Simulation summary

We ran LDA on I substituting for Te in Y4C2Te (P21/m) (1 in 4) and found that its density of states within about 0.4 eV of the Fermi level is 0.520 states/eV per atom.